Calculated properties

According to GGA-PBEsol, cubic IrRhZnSn (F4̄3m, #216) has a B0 of 208 GPa.
At the HSE level, tetragonal V₂Pt₃Zn (P4/mmm, #123) shows a B0 of 238 GPa.
According to GGA-PBEsol, CaTaP2 (R-3m) has a B0 of 106 GPa.
At the DFT-LDA level, Ga3BP4 (Cm) shows a B0 of 103 GPa.
According to GGA-PBEsol, orthorhombic Mg₂IrCuN₂ (Pmmm, #47) has a B0 of 130 GPa.
According to PET-OMAD-S (machine-learned potential), tetragonal TiWRu₆ (P4/mmm, #123) has a B0 of 279 GPa.
According to GGA-PBEsol, orthorhombic Y₂PdCuAl₄ (Amm2, #38) has a B0 of 98 GPa.
At the GGA-PBEsol level, orthorhombic Mn₅Ru (Cmmm, #65) (remark: doubtful) shows a B0 of 178 GPa.
According to PET-OMAD-S+D3(BJ) (machine-learned potential), triclinic ZnInGaSe₃Te (P1, #1) has a B0 of 40 GPa.
According to PET-OMAD-S (machine-learned potential), orthorhombic Zn₂Hf₂BiSb (Imma, #74) has a B0 of 79 GPa.
At the PET-OMAD-S (machine-learned potential) level, monoclinic InGaN₂ (Cm, #8) shows a B0 of 151 GPa.
According to r²SCAN, KCaYF6 (P-6) has a B0 of 82 GPa.
At the PET-OMat-S (machine-learned potential) level, hexagonal HfBC (P6₃/mmc, #194) shows a B0 of 230 GPa.
According to GGA-PBEsol, trigonal SrGa₂H₂ (P3̄m1, #164) has a B0 of 51 GPa.
At the GGA-PBEsol level, tetragonal Mg₂YAg₃ (P4/mmm, #123) shows a B0 of 71 GPa.
At the GGA-PBEsol level, orthorhombic PtAl₃ (Cmcm, #63) shows a B0 of 110 GPa.
At the MACE-MPA-0 (machine-learned potential) level, cubic W₇Ge (Pm3̄, #200) shows a B0 of 322 GPa.
According to PET-MAD-S 1.6 (machine-learned potential), rhombohedral Mg₃ZrRh₄ (R3̄m, #166) has a B0 of 132 GPa.
At the GGA-PBEsol level, rhombohedral TaWMoC₃ (R3, #146) shows a B0 of 361 GPa.
According to HSE, rhombohedral Ba₂CuO₂F (R3̄m, #166) has a B0 of 48 GPa.
At the GGA-PBEsol level, trigonal AuGeP (P3m1, #156) shows a B0 of 111 GPa.
According to MACE-MPA-0 (machine-learned potential), tetragonal HfRuRh₂B (P4/mmm, #123) has a B0 of 242 GPa.
At the DFT-LDA level, Cs3AuI2 (I4/mmm) shows a B0 of 13 GPa.
At the GGA-PBEsol level, orthorhombic CaMgPb (Pnma, #62) shows a B0 of 40 GPa.
According to GGA-PBEsol, orthorhombic TiVO₄ (Pnc2, #30) has a B0 of 232 GPa.
According to rVV10, Pb2MgI6 (P-31m) has a B0 of 17 GPa.
According to PET-MAD-S 1.6 (machine-learned potential), tetragonal BaZrN₂ (I4̄2d, #122) has a B0 of 86 GPa.
According to MACE-MPA-0+D3(BJ) (machine-learned potential), triclinic YPSe₄ (P1̄, #2) has a B0 of 22 GPa.
At the GGA-PBEsol level, orthorhombic Hf₂Ti₂CN₃ (Pmm2, #25) shows a B0 of 274 GPa.
At the GGA-PBEsol level, rhombohedral RbICl₂ (R3̄m, #166) shows a B0 of 12 GPa.
At the GAM level, trigonal HgZn₃STe₃ (P3m1, #156) shows a B0 of 35 GPa.
At the GGA-PBEsol level, tetragonal ZnNiP (I4/mmm, #139) shows a B0 of 144 GPa.